Calculated properties

| compound | symmetry | system | method | ionization potential [eV] |
|---|---|---|---|---|
| hafnia (HfO2) | - | (100)-oriented film, around 9 Å in thickness | DFT-r2SCAN | 5.23 |
| CuPt-ordered Ga2AsSb | #160 | (11-20) slab, 8.5 Å slab | WC | 4.67 |
| As3 Ga1 In2 | #119 | (100) slab, 6.3 Å slab | DFT-r2SCAN | 5.08 |
| As5 Ga2 In3 | #119 | (100) slab, 6.4 Å slab | DFT-PBE | 4.85 |